We ran r2SCAN ΔSCF on r2SCAN+rVV10 geometries on a surface Ir atom (bonded to O and 9 Ir, and to In of the adsorbate; 1.2 Å below the adsorbate-free surface's top heavy atom; one of 3 alike) beside reacted InMe3 (split into CH3In (on Ir) and 2 × CH3 (on Ir)) on 0.25 ML O(fcc)/Ir(111)-(2×2) (surface coverage 0.98 nm⁻²) (remark: its lab check passed, but had no case like this; other products may be lower) and found that its Ir 4f7/2 BE (vs. EF, one-point calibration to experiment) is 60.65 eV, its Ir 4f7/2 relative binding energy (substrate line set to zero) is -0.16 eV, its Ir 4f7/2 CLS in the initial-state approximation, relative to the substrate peak is -0.24 eV and its final-state (screening) contribution to the Ir 4f7/2 binding energy shift from the substrate line is 0.08 eV.